Calculated properties

According to HSE06 hybrid DFT, the (1 0 0) W$_5$Ag$_3$ surface (Immm) (slab thickness = 8.3 Å) has a theoretical bandgap of 0.0 eV.